Simulation summary

When Ni4SnSiO8 (space group F-43m) is calculated with MACE-MPA-0 (machine-learned potential), the mean atomic volume is 10.6 Å3/atom.

We ran r2SCAN meta-GGA on Ga4CdZnO8 (space group C2/m) and found that its mean atomic volume is 10.8 Å3/atom.